{"compound": "As dangling bond (back-bonded to two Ga and one In) with added H near the Al2O3/In0.5Ga0.5As(110) interface", "system": "0.6 Å into the In0.5Ga0.5As from interface 1, its upper (110) face against Al2O3", "method": "DFT (r2SCAN)", "remark": "one site in one model; this method missed its lab check", "r(As-H) at charge 0 [angstrom]": 1.516, "arsenic–hydrogen harmonic stretching wavenumber, charge state 0 [1/cm]": 2171, "anharmonic As–H stretching frequency, charge state 0 [1/cm]": 2107, "harmonic As-D stretching-mode wavenumber in the 0 charge state [1/cm]": 1546, "ν_anh(As-D), charge 0 [1/cm]": 1513}